DFT results

At the LAK on r2SCAN geometries level, an O atom (bonded to 1 In, 1 Ga and 1 Zn; 3.73 Å from the defect) at an O vacancy holding one H (charge -1; as H on metal; the missing O was bonded to 3 In; nearest metals In at 1.6 Å, In at 2.1 Å, In at 2.2 Å, Ga at 2.9 Å and Ga at 3.5 Å) in amorphous phase of InGaZnO$_4$ (3 K/ps quench) (remark: such values missed their lab check; a learned potential made the glass; metals trap two of the electrons, and in HSE06 such forms are almost never as stable as charge +1) shows a C_Q(¹⁷O) of -4.09 MHz.